compound, symmetry, case, theory, remark, result
(2×1) oxygen-covered W(110) surface (½ ML in threefold sites), -, "reaction H2 → H* + H* (on the surface's metal atoms), simulation cell cross-section 1.13 nm²", r²SCAN+rVV10, -, transition-state distance of the cleaved H-H bond 0.76 Å; minimum possible magnitude of the transition state's imaginary frequency 266 cm-1
β-Si₃N₄, P6₃/m, "point defect C_N, charge 0, spin 1/2, on the N site with 3 Si at a mean 1.73 Å, about C3h symmetry, nucleus: N with 3 Si at 1.73 Å, 2.85 Å from the atom with the most spin, mean of 3 alike", PBEsol on HSE06 geometries, -, isotropic part of the nitrogen-14 hyperfine tensor -0.89 MHz; ¹⁴N anisotropic hyperfine constant b (A∥ = a + 2b) -0.09 MHz; e²Qq/h (¹⁴N) -2.16 MHz; ∫(ρ↑ − ρ↓) dV over the atom's Voronoi cell 0.000 electrons
interstitial H in amorphous In2O3, -, "180-atom sample no. 4, Fermi level at the conduction band minimum, against ½H2", HSE06 hybrid DFT, a learned potential made the glass; not checked against measurements; the trap may ionise in a larger cell; includes a lasting rearrangement of the glass, lowest formation energy over all sites for a hydroxyl next to two trapped electrons at charge -1 0.01 eV
Si-terminated bare CoSi₂(111) surface (outermost trilayer Si-Co-Si), -, "Cl atom (in Cl3Ti; bonded to Ti) of reacted TiCl4 (split into Cl3Ti (on Co and Si) and Cl (on Co and Si)), θ = 0.91 nm⁻²", PBEsol ΔSCF on r²SCAN+rVV10 geometries, not checked against measurements; other products may be lower, Cl 2p3/2 binding energy plus the adsorbate-free surface's work function minus the 2p3/2 binding energy of Cl bonded to Ti in gaseous TiCl₄ -2.97 eV
amorphous Ga-Zn oxide (Ga:Zn = 1:1), -, "O atom (bonded to 2 Ga and 1 Zn; 3.05 Å from the defect) at an O vacancy (charge +2; the missing O was bonded to 1 Ga and 3 Zn; nearest metals Zn at 2.0 Å, Zn at 2.3 Å, Zn at 2.5 Å, Ga at 3.2 Å and Ga at 3.2 Å)", LAK on r²SCAN geometries, such values missed their lab check; a learned potential made the glass; includes a lasting rearrangement of the glass, ¹⁷O quadrupolar coupling constant C_Q 4.71 MHz
"a 2-atom Mo cluster on TiN(111), with a full layer of NH in the places of the next N", -, lowest flat-lying form, r²SCAN+rVV10, an idealized termination, shortest intracluster Mo–Mo distance 2.46 Å; shortest adsorbate–N(surface) distance 1.96 Å; net Bader charge of the cluster 1.63 e; net Hirshfeld spin moment of the cluster 0.8 μ_B; cluster/support interaction energy with the isolated cluster kept at its adsorbed geometry (positive for attraction) 3.65 eV
ZrO₂ (polar orthorhombic Pca2₁) doped with La on 12.5% of the cation sublattice and charge-balanced by vacancies on 3.12% of O sites, -, "(111) film, equibiaxial strain 0%, one SQS realization, cell contents Zr₂₈La₄O₆₂", r²SCAN+rVV10, the polar phase is strongly distorted, effective coordination number of lanthanum 7.3; mean bond length around La 2.430 Å; effective coordination number of zirconium 6.5; mean bond length around Zr 2.146 Å; effective coordination number of oxygen 3.3; mean bond length around O 2.162 Å
"SiCl₂ on Ni-terminated δ-Ni₂Si(100), indexed with b < a < c", -, -, optB88-vdW//rev-vdW-DF2, the same calculation in rev-vdW-DF2 missed its lab check on binding energies, harmonic Gibbs free energy of adsorption at 10 Pa and 200 °C -1.24 eV; harmonic Gibbs free energy of adsorption at 10 Pa and 300 °C -0.98 eV; harmonic Gibbs free energy of adsorption at 10 Pa and 400 °C -0.72 eV
reaction SiHCH3* → SiCH3* + H* on Si-terminated ZrSi2(021) (axes c < a < b), -, -, optB88-vdW//rev-vdW-DF2, the same calculation in rev-vdW-DF2 missed its lab check, activation energy (E_a) relative to the adsorbed reactant state 0.31 eV
Hf₀.₅Zr₀.₅O₂ (polar orthorhombic Pca2₁) doped with Mg on 3.12% of the cation sublattice and charge-balanced by vacancies on 1.56% of O sites, -, "(111) film, equibiaxial strain +2%, one SQS realization, cell contents Zr₁₆Hf₁₅MgO₆₃", r²SCAN+rVV10, -, mean Born effective charge on Mg atoms 2.26 e; mean Born effective charge on Hf atoms 5.21 e; mean Born effective charge on Zr atoms 5.29 e; mean Born effective charge on O atoms -2.62 e
Ge-I, -, "point defect Va_Ge, spin magnetic moments of 2 and 1 μB in charge states -2 and -3, respectively", DD-r²SCAN, "the spin is unsure; from an extrapolated curve; such barriers missed their lab check, and real ones can be far lower", classical electron capture barrier at charge -2 from the configuration coordinate diagram 0.01 eV
an isolated pair of neutral He and F atoms, -, "lowest electronic state found, classical scattering by the repulsive part of the potential, by centre-of-mass energy", scalar-relativistic LDA, not checked against measurements, diffusion cross section at 100 eV 0.587 Å²; diffusion cross section at 300 eV 0.271 Å²; diffusion cross section at 1000 eV 0.0910 Å²; diffusion cross section at 3000 eV 0.0245 Å²
gaseous tetrakis(ethylmethylamido)tin (Sn(NEtMe)4), -, "C atom (bonded to 2 H, N and C; one of 4 alike), molecule in isolation", r²SCAN ΔSCF on r²SCAN+rVV10 geometries, -, "C 1s CEBE (vs. vacuum, calibrated to one measured line) 290.79 eV; C 1s binding energy shift relative to C bonded to 4 H in gas-phase CH₄ -0.05 eV; initial-state contribution to the C 1s core-level shift relative to C bonded to 4 H in gas-phase CH₄ 1.09 eV; electronic relaxation part of the carbon 1s XPS shift, referenced to C attached to 4 H in CH₄ vapour -1.14 eV"
aqueous [Zn(C2H7NO)2(H2O)2]²⁺, -, "octahedral, singlet, ligand bound by 2 alcohol OH and 2 amine N, protonated at coordinated alcohol O ×2; ligand, in any protonation state: ethanolamine", B3LYP-D4/C-PCM with no outer waters, -, d(O–H) of the most positively charged hydrogen 0.971 Å; zero-point vibrational energy (ZPVE) 658.9 kJ mol⁻¹; coordination number of zinc 6
Al substituting for Hf in a Pt(111)/monoclinic HfO₂(010)/Pt(111) stack, -, "7-fold O-coordinated site in m-HfO₂, 3.1 Å from the electrode's outermost plane at interface 1, 9.4×10¹³ cm⁻²", DFT (PBEsol), one site in one model; the defect moves or rebonds away from this site; not checked against measurements, "E^f with the electron chemical potential at the electrode Fermi level, referred to elemental fcc Al and hcp Hf 2.19 eV"
dissociation of GeH₂I₂ into GeH₂I and I in the gas phase, -, -, CCSD(T)//ωB97X-D3(BJ), not checked against measurements, BDE at 0 K 2.67 eV